Computed values

1. PdPt3In4 (Im-3m), uniaxially strained by +1.5% along [110]: DFT-PBEsol density of electronic states g(E) within roughly 0.2 eV on either side of the Fermi level 0.352 states/eV per atom, E_strain 0.432 meV/atom, σ_uniaxial (tensile > 0) 0.785 GPa
2. Ru2RhAl (P4/mmm): PET-OMat-S (machine-learned potential) shear modulus (VRH average) 76.13 GPa, Hill Young's modulus EH 205.6 GPa, C11 391.0 GPa, C12 73.56 GPa, C13 210.7 GPa, C33 303.9 GPa
3. Zr2N2Te (P-3m1): DFT-HSE06 calculated bandgap energy 0.0 eV
4. Co6PdPt3Ni4 (P1): EAM (force field) (remark: without LO-TO splitting) top zone-centre optical mode 281 cm⁻¹
5. Ca3MgIn16 (Pm): DFT-PBEsol cell volume per atom 26 Å^3/atom
6. FePdS2 (P-6m2), at 4 GPa: DFT (LDA) (remark: doubtful) cell volume per atom 14 Å^3/atom
7. IrF3 (R-3c): WC orientationally averaged effective hole mass (harmonic average) 2.137 m₀
8. Y6WO12 (R-3), uniaxially strained by +1% along [0001]: TASK calculated bandgap energy 4.1 eV